Simulation summary

## single palladium adatom on the silicon (100)-(2×1) surface with one hydrogen atom bonded to every dimer atom
transition-state theory on PBEsol with r²SCAN+rVV10's prefactor results
remark: the same calculation in r2SCAN+rVV10 missed its lab check on barriers; the adatom is metastable, as it's lower once it enters or rearranges the surface
rate per path of hopping in the second easiest direction (25 °C): 110 s⁻¹
rate per path of hopping in the second easiest direction (100 °C): 14000 s⁻¹
rate per path of hopping in the second easiest direction (250 °C): 3.3e+06 s⁻¹
rate per path of hopping in the second easiest direction (400 °C): 7e+07 s⁻¹

## a single Pt adatom on Al(110)
transition-state theory on r²SCAN+rVV10 results
remark: this method missed its lab check on barriers; the adatom is metastable, as it's lower once it enters or rearranges the surface
rate per path of hopping in the second easiest direction (25 °C): 2.7e-20 s⁻¹
rate per path of hopping in the second easiest direction (100 °C): 6.9e-14 s⁻¹
rate per path of hopping in the second easiest direction (250 °C): 1.4e-06 s⁻¹
rate per path of hopping in the second easiest direction (400 °C): 0.015 s⁻¹

## a single Zn adatom on bare InAs(110)
transition-state theory on PBEsol with r²SCAN+rVV10's prefactor results
remark: the same calculation in r2SCAN+rVV10 missed its lab check on barriers
rate per path of hopping in the second easiest direction (25 °C): 71 s⁻¹
rate per path of hopping in the second easiest direction (100 °C): 14000 s⁻¹
rate per path of hopping in the second easiest direction (250 °C): 6.1e+06 s⁻¹
rate per path of hopping in the second easiest direction (400 °C): 1.8e+08 s⁻¹

## chlorine adatom on tungsten (211)
transition-state theory on RPBE with PBEsol's prefactor results
remark: the same calculation in r2SCAN+rVV10 missed its lab check on barriers
rate per path of hopping in the second easiest direction (25 °C): 7.4e-06 s⁻¹
rate per path of hopping in the second easiest direction (100 °C): 0.028 s⁻¹
rate per path of hopping in the second easiest direction (250 °C): 340 s⁻¹
rate per path of hopping in the second easiest direction (400 °C): 62000 s⁻¹

## a single Ni adatom on Ir(110)
transition-state theory on PBEsol results
remark: the same calculation in r2SCAN+rVV10 missed its lab check on barriers
rate per path of hopping in the second easiest direction (25 °C): 2e-12 s⁻¹
rate per path of hopping in the second easiest direction (100 °C): 1.4e-07 s⁻¹
rate per path of hopping in the second easiest direction (250 °C): 0.043 s⁻¹
rate per path of hopping in the second easiest direction (400 °C): 48 s⁻¹

## a single Ag adatom on Ge(100)-(2×1), with one H on each dimer atom
transition-state theory on PBEsol with r²SCAN+rVV10's prefactor results
remark: the same calculation in r2SCAN+rVV10 missed its lab check on barriers; the search for paths was incomplete; a lower route may have been missed; a saddle lies slightly off the traced path; it lies within the top layers, so is no ordinary adatom; it has partly or wholly broken a bond of the surface; relaxed in another spin state, of nearly the same energy; the prefactor is assumed, and may be tenfold off
rate per path of hopping in the second easiest direction (25 °C): 330 s⁻¹
rate per path of hopping in the second easiest direction (100 °C): 27000 s⁻¹
rate per path of hopping in the second easiest direction (250 °C): 4.2e+06 s⁻¹
rate per path of hopping in the second easiest direction (400 °C): 6.9e+07 s⁻¹

## single Pb adatom on uncoated GaN(10-10)
transition-state theory on rev-vdW-DF2 with r²SCAN+rVV10's prefactor results
remark: the same calculation in r2SCAN+rVV10 missed its lab check on barriers; assumes that the spin changes freely along the path
rate per path of hopping in the second easiest direction (25 °C): 1.1e-09 s⁻¹
rate per path of hopping in the second easiest direction (100 °C): 2.1e-05 s⁻¹
rate per path of hopping in the second easiest direction (250 °C): 1.6 s⁻¹
rate per path of hopping in the second easiest direction (400 °C): 790 s⁻¹

## adsorbed Al monomer on compressively strained Cu(110) (3%, biaxial)
transition-state theory on PBEsol with r²SCAN+rVV10's prefactor results
remark: not checked against measurements; the adatom is metastable, as it's lower once it enters or rearranges the surface
rate per path of hopping in the second easiest direction (25 °C): 8.3e-09 s⁻¹
rate per path of hopping in the second easiest direction (100 °C): 0.00013 s⁻¹
rate per path of hopping in the second easiest direction (250 °C): 8.5 s⁻¹
rate per path of hopping in the second easiest direction (400 °C): 3900 s⁻¹